First-principles data

formula  space group  system  functional  Wad on Al(111) (MLIP energies and geometry, not DFT-relaxed) [J m⁻²]  ratio of work of adhesion to work of cohesion for the interface with Al(111) (relaxed and evaluated with a machine-learning interatomic potential, without DFT relaxation)  ML-potential excess energy per unit area of the interface with Al(111) (relaxed with the same potential only, not with DFT) [J m⁻²]
Zn2Ca  Imma  partner: Al(111), face: (0 1 1)  a learned potential, on a structure that it relaxed and DFT didn't  1.44  0.68  0.40